Simulation summary

PBEsol+U+V (U and V by linear response) gives spinel V$_{2}$MnO$_{4}$ (element: V) a largest moment of an atom by PBEsol+U+V of 4.00 μB.